Simulation summary

CaScO(BO3) (Pnma, no. 62) by r²SCAN -> pressure coefficient of the highest-frequency mode 5.9 cm-1/GPa, mode Grüneisen parameter γ of the highest optical phonon 0.52, minimum mode Grüneisen parameter for frequencies at or above 50 cm-1 -0.7, volumetric elastic modulus 120 GPa
antiperovskite Sm3InN by r²SCAN -> pressure coefficient of the highest-frequency mode 8.2 cm-1/GPa, mode Grüneisen parameter γ of the highest optical phonon 1.88, minimum mode Grüneisen parameter for frequencies at or above 50 cm-1 0.4, volumetric elastic modulus 86 GPa
MnCN2 (R-3m, no. 166) by r²SCAN -> pressure coefficient of the highest-frequency mode 6.6 cm-1/GPa, mode Grüneisen parameter γ of the highest optical phonon 0.30, minimum mode Grüneisen parameter for frequencies at or above 50 cm-1 -0.38, volumetric elastic modulus 93 GPa
Cr3B2 (P4/mbm, no. 127) by r²SCAN -> pressure coefficient of the highest-frequency mode 4.5 cm-1/GPa, mode Grüneisen parameter γ of the highest optical phonon 1.41, volumetric elastic modulus 246 GPa
LaInTeO6 (P-31c) by r²SCAN -> pressure coefficient of the highest-frequency mode 5.4 cm-1/GPa, mode Grüneisen parameter γ of the highest optical phonon 0.97, minimum mode Grüneisen parameter for frequencies at or above 50 cm-1 -3.6, volumetric elastic modulus 127 GPa
half-Heusler ZrRuSb by r²SCAN -> pressure coefficient of the highest-frequency mode 2.4 cm-1/GPa, mode Grüneisen parameter γ of the highest optical phonon 1.94, minimum mode Grüneisen parameter for frequencies at or above 50 cm-1 1.94, volumetric elastic modulus 147 GPa
LaMn3Cr4O12 (Im-3, no. 204) by r²SCAN+U -> pressure coefficient of the highest-frequency mode 4.7 cm-1/GPa, mode Grüneisen parameter γ of the highest optical phonon 1.56, minimum mode Grüneisen parameter for frequencies at or above 50 cm-1 -0.2, volumetric elastic modulus 218 GPa
WMo (Cmmm, no. 65) by r²SCAN (remark: In frozen waves, with the same functional and other k-points, the mode nearest to the one at 152 cm⁻¹ lies at 140, so that frequency is doubtful) -> pressure coefficient of the highest-frequency mode 1.9 cm-1/GPa, mode Grüneisen parameter γ of the highest optical phonon 2.28, minimum mode Grüneisen parameter for frequencies at or above 50 cm-1 0.95, volumetric elastic modulus 297 GPa
MgAgAs-type ScAuSn by r²SCAN -> pressure coefficient of the highest-frequency mode 4.2 cm-1/GPa, mode Grüneisen parameter γ of the highest optical phonon 2.05, minimum mode Grüneisen parameter for frequencies at or above 50 cm-1 1.9, volumetric elastic modulus 101 GPa
AgSb2F12 (P-1) by r²SCAN+rVV10 -> pressure coefficient of the highest-frequency mode 3.5 cm-1/GPa, mode Grüneisen parameter γ of the highest optical phonon 0.12, minimum mode Grüneisen parameter for frequencies at or above 50 cm-1 0.04, volumetric elastic modulus 23 GPa
Hf2N2S (Immm, no. 71) by r²SCAN -> pressure coefficient of the highest-frequency mode 5.6 cm-1/GPa, mode Grüneisen parameter γ of the highest optical phonon 1.16, minimum mode Grüneisen parameter for frequencies at or above 50 cm-1 -2.6, volumetric elastic modulus 141 GPa
K4Ru2OCl10 (I4/mmm, no. 139) by r²SCAN+rVV10 -> pressure coefficient of the highest-frequency mode 9.3 cm-1/GPa, mode Grüneisen parameter γ of the highest optical phonon 0.20, minimum mode Grüneisen parameter for frequencies at or above 50 cm-1 0.0, volumetric elastic modulus 21 GPa
ZrCuSn2 (P4/nmm, no. 129) by r²SCAN -> pressure coefficient of the highest-frequency mode 3.7 cm-1/GPa, mode Grüneisen parameter γ of the highest optical phonon 1.84, minimum mode Grüneisen parameter for frequencies at or above 50 cm-1 1.4, volumetric elastic modulus 100 GPa
CuAu-ordered GaAlN2 (P-4m2) by r²SCAN -> pressure coefficient of the highest-frequency mode 4.2 cm-1/GPa, mode Grüneisen parameter γ of the highest optical phonon 1.20, minimum mode Grüneisen parameter for frequencies at or above 50 cm-1 0.24, volumetric elastic modulus 204 GPa
BaBe2Si2O7 (Pmn21) by r²SCAN -> pressure coefficient of the highest-frequency mode 5.0 cm-1/GPa, mode Grüneisen parameter γ of the highest optical phonon 0.44, minimum mode Grüneisen parameter for frequencies at or above 50 cm-1 0.15, volumetric elastic modulus 93 GPa
FeNbO4 (C2/m, no. 12) by r²SCAN+U -> pressure coefficient of the highest-frequency mode 5.4 cm-1/GPa, mode Grüneisen parameter γ of the highest optical phonon 1.09, minimum mode Grüneisen parameter for frequencies at or above 50 cm-1 -1.53, volumetric elastic modulus 177 GPa